CuZr2Sb3 (space group No. 115) / r²SCAN / formation energy per atom: -0.5 eV atom⁻¹
Ti3GeN2 (space group No. 194) / r²SCAN / signed spin polarisation of the current (majority +, minority −): 0.00 % / ω_p,min over all directions: 3.44 eV / free-carrier plasma frequency along the direction where it is highest: 3.67 eV / product of bulk resistivity and electron mean free path: 14.9 10⁻¹⁶ Ω m² / product of bulk resistivity and mean free path along the most favourable axis: 13.9 10⁻¹⁶ Ω m² / ρ × λ (worst-case axis): 17.3 10⁻¹⁶ Ω m²
Bi2Pd3Cs2 (space group No. 12) / r²SCAN+rVV10 / crystal density: 7.68 g cm⁻³ / signed distance to the hull of all other phases (positive above): 40 meV/atom / cohesive energy per atom: 3.21 eV atom⁻¹ / total density of states (TDOS) at E_F: 0.40 per eV per atom
Cr2B3 (space group Cmcm), (170) surface, no spin / DFT-LDA / surface energy per unit area: 2.7 J m⁻²
wurtz-stannite CdCu2SiS4 / r²SCANh / formation energy per atom: -0.7 eV atom⁻¹
Zn6Rh (space group No. 65) / r²SCAN / plasma frequency anisotropy ω_p,mid/ω_p,max along the principal axes: 0.96 / flat-surface absorptance averaged over the solar spectrum: 38 % / visible light transmittance of a film 10 nm thick: 29 % / −ε_1/ε_2 at 633 nm: 0.08 / reflectance at 633 nm: 51 % / difference in %R between polarizations (λ = 633 nm): 16 points
cadmium silicon diphosphide chalcopyrite / full matrix elements in PBEsol, on HSE06's bands / μ_p (full-matrix-element calculation): 310 cm²/Vs
TiFeBiSrO6 (space group No. 146) / r²SCAN / crystal density: 6.66 g cm⁻³ / signed distance to the hull of all other phases (positive above): 28 meV/atom / cohesive energy per atom: 5.49 eV atom⁻¹
AgK2P (space group No. 63), temperature: 300, mass of: Ag, mass: 197.0 / Boltzmann equation in r²SCAN, with Ag's mass set to 197 / relative coherence contribution to the lattice thermal conductivity at 300 K (BTE, r2SCAN, one element's mass changed): 6.97 % / four-phonon scattering fraction for heat-carrying modes at 300 K from the Boltzmann transport equation with r2SCAN and an altered atomic mass for one element: 11.6 % / phonon mean free path at 50% cumulative lattice thermal conductivity at 300 K (BTE, r2SCAN, one element's mass changed): 13.3 nm / a-axis lattice thermal conductivity κ_lat at 300 K with mass substitution on one element (r2SCAN, phonon BTE): 1.41 W/(m·K) / b-axis lattice thermal conductivity at 300 K (BTE, r2SCAN) with the atomic mass of one element changed: 1.27 W/(m·K) / r²SCAN Boltzmann transport lattice thermal conductivity κ_lat along c at 300 K with an artificial mass for one element: 1.74 W/(m·K)
GaCdAgTe3 (space group No. 8) / r²SCAN+rVV10 / lattice thermal conductivity along the most conductive direction at 300 K (BTE, r2SCAN): 1.95 W/(m·K)
In2PdCa (space group No. 63) / r²SCAN / phonon-limited resistivity at 300 K along the most conductive direction (r2SCAN, with any spin-orbit correction): 12.01 micro-ohm cm
CdZn3Te4 (space group P-43m) / TASK / computed E_g^dir − E_g (TASK): 0.00 eV
MgZnS2 (space group Pna21) / r²SCAN+rVV10 / shear modulus: 25 GPa / Young's modulus: 68 GPa
Bi2O2Se (space group I4/mmm) / HSE / computed energy gap: 1.1 eV
ZnCu2SiTe3S(1 1 1) surface (space group No. 8) / r²SCAN+rVV10 / surface energy per unit area: 0.6 J m⁻²
Al2GaN3 (space group No. 36) / HSE / formation energy per atom: -1.2 eV atom⁻¹
SnLa2O5 (space group No. 62) / r²SCAN / shear modulus: 52 GPa / Young's modulus: 138 GPa
NaCs2AsBr6(1 1 1) surface (space group No. 225) / r²SCAN+rVV10 / surface energy per unit area: 0.2 J m⁻²
GaY3S6 (space group No. 36) / r²SCAN+rVV10 / crystal density: 3.88 g cm⁻³ / signed distance to the hull of all other phases (positive above): -10 meV/atom / cohesive energy per atom: 5.48 eV atom⁻¹
α-strontium metatantalate / Boltzmann equation in r²SCAN / coherence fraction κ_C/(κ_P + κ_C) at 300 K from r2SCAN BTE calculations: 10.85 % / r2SCAN Boltzmann-equation mean phonon linewidth relative to frequency at 300 K: 2.05 %
Ta4SiC2 (space group No. 63) / r²SCAN / shear modulus: 126 GPa / Young's modulus: 326 GPa
NbZrSrBaO6(1 1 0) surface (space group No. 216) / r²SCAN / surface energy per unit area: 1.4 J m⁻²
K2NiF4-type potassium tetrafluorocobaltate(II) / r²SCAN / crystal density: 3.30 g cm⁻³ / signed distance to the hull of all other phases (positive above): -10 meV/atom / cohesive energy per atom: 4.13 eV atom⁻¹ [experiment: density = 3.22 g/cm³]
Nb2SrBa3O9 (space group No. 176) / r²SCAN / formation energy per atom: -3.2 eV atom⁻¹
WTeSe (space group No. 164) / AMSET without the carriers' screening of phonons (r²SCAN's bands fitted to HSE06's, with spin-orbit coupling) / Fröhlich scattering fraction for electrons in the impurity-free crystal at 900 K: 60 % / n-type power factor anisotropy at 900 K (AMSET, best-axis peak over worst-axis value at the same doping): 2.8 / maximum n-type power factor along the best axis at 900 K (AMSET): 107.8 μW/(cm K²) / electrical conductivity at an electron concentration of 10¹⁹ cm⁻³ and 900 K (AMSET): 73 S/cm / electron drift mobility μ computed using AMSET at a carrier density of 10¹⁹ cm⁻³ and 900 K: 45 cm²/Vs
BaNb4O5F (space group P4/mmm) / r²SCAN / crystal density: 6.89 g cm⁻³ / signed distance to the hull of all other phases (positive above): 45 meV/atom / cohesive energy per atom: 6.57 eV atom⁻¹ / total density of states (TDOS) at E_F: 0.18 per eV per atom
Pt8Zr (space group No. 139) / the Boltzmann equation for a metal (on r²SCAN's electron-phonon coupling, with PBEsol's spin-orbit correction) / electron mean free path at 300 K: 6.0 nm / phonon contribution to the electrical resistivity at 300 K: 18.63 micro-ohm cm / r2SCAN resistivity of a square wire of width 8 nm at 300 K, including any spin-orbit correction: 25.7 micro-ohm cm / electron transport relaxation time τ_tr at 300 K (Drude model, r2SCAN, incl. any SOC correction): 12.2 fs / ρ_max/ρ_min over directions (r2SCAN, SOC-corrected where applicable): 1.21 / phonon-limited resistivity at 300 K along the most conductive direction (r2SCAN, with any spin-orbit correction): 16.46 micro-ohm cm
Ta3Si (space group No. 86) / r²SCAN / plasma frequency anisotropy ω_p,mid/ω_p,max along the principal axes: 0.89 / flat-surface absorptance averaged over the solar spectrum: 42 % / visible light transmittance of a film 10 nm thick: 19.8 % / −ε_1/ε_2 at 555 nm: 0.00 / reflectance at 555 nm: 54 % / difference in %R between polarizations (λ = 555 nm): 1 points
B1 hafnium mononitride / linear response in r²SCAN / r2SCAN electron-phonon coupling strength: 0.96
V2CrRbO7(0 0 1) surface (space group No. 14) / r²SCAN+U / surface energy per unit area: 0.5 J m⁻²
DyNi4Si (space group Cmmm), (131) surface, no spin / r²SCAN / surface energy per unit area: 2.0 J m⁻²
RuTmPO (space group No. 129) / HSE / mean atomic volume: 15 Å3/atom